DFT results

ZrGeTe3Se [Cmc21] by HSE06 hybrid DFT → theoretical layer band gap 1.17 eV
Ni2CoCl6 [C2/m] by HSE06 hybrid DFT → theoretical layer band gap 4.18 eV
TaS2Br2 [P-1] by HSE06 hybrid DFT → theoretical layer band gap 2.61 eV
TlBrF2 [C2/m] by r²SCAN+rVV10 → theoretical layer band gap 2.97 eV, theoretical layer least direct gap 3.09 eV, theoretical layer band gap with spin-orbit coupling 2.94 eV
Pd2PtI6 [C2/m] by HSE06 hybrid DFT → theoretical layer band gap 1.67 eV
Hg2Sn3S8 [C2/m] by HSE06 hybrid DFT → theoretical layer band gap 2.15 eV
trigonal NiSe2 [P-3m1] by r²SCAN+rVV10 → theoretical layer band gap 0.18 eV, theoretical layer least direct gap 0.90 eV
rhombohedral Bi2Ba3Te2S4 [R-3m] by HSE06 hybrid DFT → theoretical layer band gap 1.88 eV
orthorhombic GaOF [Pmmn] by HSE06 hybrid DFT → theoretical layer band gap 5.52 eV
monoclinic VTiTe4 [C2/m] by r²SCAN+rVV10 → theoretical layer band gap 0.00 eV
Ba8Pd3Au [R-3m] by r²SCAN+rVV10 → theoretical layer band gap 0.00 eV
Ca4AlN [Cmcm] by r²SCAN+rVV10 → theoretical layer band gap 0.00 eV
monoclinic GaMnBrCl4 [C2/m] by HSE06 hybrid DFT → theoretical layer band gap 4.54 eV
monoclinic ZrFeCl6 [C2/c] by r²SCAN+U+rVV10 → theoretical layer band gap 2.76 eV, theoretical layer least direct gap within one spin 2.77 eV
rhombohedral Sn3As2Te2S4 [R-3m] by HSE06 hybrid DFT → theoretical layer band gap 0.35 eV
hexagonal LaHCl2 [P63/mmc] by r²SCAN+rVV10 → theoretical layer band gap 4.74 eV, theoretical layer least direct gap 4.91 eV
ZnSeO3·H2O [P21/c] by r²SCAN+rVV10 → theoretical layer band gap 5.18 eV, theoretical layer least direct gap 5.27 eV
trigonal ordered HfSe0.5S1.5 [P-3m1] by HSE06 hybrid DFT → theoretical layer band gap 1.69 eV
monoclinic In2Mn3F8 [C2/m] by HSE06 hybrid DFT → theoretical layer band gap 4.60 eV
rhombohedral MnGe6Se8 [R-3] by HSE06 hybrid DFT → theoretical layer band gap 0.95 eV
PbBi2Te4 [R-3m] by HSE06 hybrid DFT → theoretical layer band gap 1.46 eV
monoclinic C20H12CuN2O4 [C2/c] by HSE06 hybrid DFT → theoretical layer band gap 3.51 eV
BiSiTe3 [R-3] by HSE06 hybrid DFT → theoretical layer band gap 1.97 eV
AsP3 [Pm] by HSE06 hybrid DFT → theoretical layer band gap 2.54 eV